RPBE on r2SCAN geometries predicts that Al interstitial in a-W₃₆Si₁₄N₅₀ (initial guess: largest voids, structure relaxed, mean across sites) (remark: the same calculation in r2SCAN missed its lab check; a learned potential made the glass; the glass settled further at some sites; an estimate, as the glass settled further at some sites; single hops understate the barrier to diffusion) has a solution energy at the transition state of the lowest-barrier hop (bulk Al reference) of 0.62 eV. r²SCAN gives cobalt diffusing interstitially in quartz-type germanium(IV) oxide (path: the lowest for long-range travel along one line, charge +2) (remark: a rival form or path lies close; the supercell may bias an open shell's anisotropy; not checked against measurements) an activation energy for migration under hydrostatic strain, volume change -1.5% of 0.210 eV, an activation energy for migration under hydrostatic strain, volume change +1.5% of 0.227 eV, an activation energy for migration under -2% biaxial strain in the (001) plane of 0.235 eV, an activation energy for migration under +2% biaxial strain in the (001) plane of 0.199 eV, an activation energy for migration in the most favorable orientation, uniaxially stressed along [100] to -1% strain of 0.190 eV and an activation energy for migration in the most favorable orientation, uniaxially stressed along [100] to +1% strain of 0.209 eV. optB88-vdW//rev-vdW-DF2 predicts that the dissociation step O₂(a) → 2 O(a) over Ir(211) with an adlayer of 1.8 CH₂CHCH₂ per nm² (simulation cell of 1.09 nm² in the surface plane) (remark: the same calculation in rev-vdW-DF2 missed its lab check on clean surfaces' barriers; no saddle was found on the path) has a peak energy of the proposed reaction pathway with respect to the adsorbed reactant of 0.01 eV and a ΔE from the separately adsorbed products to the top of the proposed path of 2.48 eV. HISS predicts that Zn substituting for Hf near the a-HfO₂/a-InGaZnO₄ interface (interface 2, depth 0.5 Å into a-HfO₂, 8 oxygen neighbors) (remark: one site in one model; a metastable level in HSE06; the same calculation in HSE06 missed its lab check) has a trap energy E_T − E_V for the -1/-2 transition, with respect to the a-InGaZnO₄ valence band of 2.22 eV. HSE gives the sulfur-nitrogen pair (S_Si–Nᵢ) in elemental silicon (charge 0, spin 1/2, about Cs symmetry, nucleus: Si with 1 S at 2.30 Å and 3 Si at 2.34 to 2.35 Å, 3.9 Å from the atom with the most spin) (remark: the cell is far too small for this state; the isotropic part lacks core polarization) a ²⁹Si A-tensor principal component of least magnitude of -14.4 MHz, a ²⁹Si A-tensor principal component of second-largest magnitude of -14.4 MHz and a ²⁹Si principal hyperfine coupling constant of largest magnitude of -34.6 MHz. r2SCAN+rVV10 predicts that one Sc atom on suspended single-layer 1H-MoSe₂ with two adjacent Se2 double vacancies, each an empty column (remark: not checked against measurements; a trap on the path costs more to leave; assumes that the spin changes freely; leaving the opening costs more) has an energy barrier for passing through the monolayer from the landing site of 0.83 eV. DLPNO-CCSD(T)/CBS//B3LYP-D4 plus ωB97M-V/SMD solvation gives the aqueous cleavage of the Si-P bond of Si(OH)3-PH2 (a cluster model of phosphorus-doped silicon) by F⁻ (microsolvated by 3 extra waters, 1 mol/L etchant, associative route) (remark: this method missed its lab check; the change with temperature is unreliable) a decadic logarithm of the Eyring–Polanyi rate per bond in s⁻¹ at 80 °C with etchant at 1 mol dm⁻³ of 5.5. ωB97M-V/SMD//B3LYP-D4 with 12 explicit outer waters plus a DLPNO-CCSD(T) correction found without them gives the substitution step from [Ta(C₂H₃O₂)(OH)₅]⁻ to [TaO(C₂H₃O₂)₂(OH)₂(H₂O)]⁻ in water (C₂H₄O₂ consumed, H₂O released) (ligand, in any protonation state: acetate) (remark: not checked against measurements, and ωB97M-V/SMD's mean absolute error on binding constants is 2.5 log units) a log_10 K (25 °C) of 4.9. ωB97X-D3(BJ) gives the gas-phase ligand exchange SnCl2 + SiH2Cl2 → SnHCl + SiHCl3 an interatomic distance R(Sn-H) of the newly created bond in the first product of 1.77 Å, a Sn-H Mayer BO (bond formed, product 1) of 0.96, a q_Hirshfeld(Sn) in product 1 of 0.39 e, a r(Si–Cl) for the bond formed in the second product of 2.03 Å, a Si-Cl Mayer BO (bond formed, product 2) of 1.22 and a q(Si) (Hirshfeld, second product) of 0.35 e. r2SCAN on HSE06 geometries gives molybdenum at the zirconium position (Mo_Zr) in baddeleyite (zirconium(IV) oxide) (charge +1, spin 1/2, about C1 symmetry, nucleus: Zr with 7 O at 2.05 to 2.27 Å, 3.43 Å from the atom with the most spin) (remark: not checked against measurements) an e²qQ/h (⁹¹Zr) of -26.5 MHz. r2SCAN+rVV10 gives the reaction Se-Se + CH3OH → Se-OCH3 + H-Se of one molecule with one Se-Se bond in amorphous GeSe2 (at one 2.31 Å bond picked for a low product, with the attacked Se bonded to 1 Se and 1 Ge, and the leaving Se to 1 Se and 1 Ge at an angle of 108° to the bond) (remark: a learned potential made the glass) a zero-point contribution to the precursor-state energy (referenced to the gas-phase molecule and pristine glass) of 0.03 eV and a zero-point energy correction to the reaction energy (relative to the free gas and the empty glass) of -0.07 eV. rev-vdW-DF2//r2SCAN+rVV10 predicts that the reaction Cu* + Cl* + 2 NMe3(g) → Cu vacancy + CuCl(NMe3)2(g) at a top Cu atom (originally bonded to 3 Cl) on CuCl (110) surface (lateral cell area of 1.60 nm²) (remark: not checked against measurements; the whole slab distorted, so it may not be the real surface) has an overall reaction energy per removed atom of 0.37 eV. HSE gives a V_O complex with 2 N replacing 2 neighboring O, near the a-HfO₂/a-InGaZn₄O₇ interface (within non-crystalline HfO₂, 0.2 Å from interface no. 1) (remark: one site in one model; one charge is only metastable; the glass itself may hold the carrier; involves a charge at which two N have bonded as N2 or its anion; the defect moves or rebonds away from this site; its depth differs with its charge; this method missed its lab check) a trap energy E_T − E_V for the +5/+4 transition, with respect to the a-InGaZn₄O₇ valence band of 2.92 eV, a trap energy E_T − E_V for the +5/0 transition, with respect to the a-InGaZn₄O₇ valence band of 2.54 eV, a trap energy E_T − E_V for the +4/+3 transition, with respect to the a-InGaZn₄O₇ valence band of 2.52 eV and a trap energy E_T − E_V for the +3/+2 transition, with respect to the a-InGaZn₄O₇ valence band of 2.53 eV. r²SCAN predicts that bismuth at the zirconium position (Bi_Zr) in zirconium disilicide [Cmcm] has a Bi Bader charge of 0.41 e, a Bi magnetic moment of 0 Bohr magnetons, a trace of the relaxation volume tensor of 17.2 Å³ and a shortest bismuth-silicon distance of 2.75 Å. LAK on r2SCAN geometries predicts that a Ga atom (bonded to 4 O; 3.38 Å from the defect) at an O vacancy holding one H (charge +1; as H on metal; the missing O was bonded to 1 In and 3 Ga; nearest metals Ga at 1.9 Å, Ga at 1.9 Å, Ga at 2.2 Å, In at 2.3 Å and Ga at 3.4 Å) in In-Ga-O in the amorphous phase (In:Ga at. ratio 1:2) (remark: such values missed their lab check; a learned potential made the glass) has a quadrupole interaction constant C_Q of the ⁷¹Ga nucleus of 16.2 MHz. GGA-PBEsol predicts that the band of the rock of CH3 bonded to Si (mixed with the antisymmetric Si-C stretch of CH3 bonded to Si; the 4th highest in wavenumber of 4 such; 2 modes per cell) at the reacting site after the step SiMe3(NMe2) → SiMe3* + NMe2* on bare InP(110) (1.5 nm² cell) (remark: the product may have lower forms) has a mean harmonic wavenumber weighted by IR intensity of 677 cm^-1.